We ran HSE06 hybrid DFT on TiAgInSn in Pmmm and found that its D(E) averaged from about 0.2 eV below to about 0.2 eV above E_F is 0.367 states/eV per atom and its average v_F is 5.836 10⁵ m/s.
When CaNi2Al in R-3m (at the lattice parameters of CaNi2Ga) is calculated with r2SCAN meta-GGA, the D(E) averaged from about 0.2 eV below to about 0.2 eV above E_F is 0.582 states/eV per atom, the average v_F is 4.672 10⁵ m/s, the Drude plasma energy ħω_p averaged over directions is 5.323 eV, the ω_p (basal plane) is 6.215 eV, the ω_p ∥ c is 2.783 eV and the ⟨ρλ⟩ (orientational average) is 10.36 10⁻¹⁶ Ω m².
When Y2Ir2Ga in Immm is calculated with DFT-LDA, the D(E) averaged from about 0.2 eV below to about 0.2 eV above E_F is 0.562 states/eV per atom.
We ran DFT-LDA on RuRhCdSn in F-43m (at the lattice parameters of RuRhZnSn) and found that its D(E) averaged from about 0.2 eV below to about 0.2 eV above E_F is 0.317 states/eV per atom and its average v_F is 7.091 10⁵ m/s.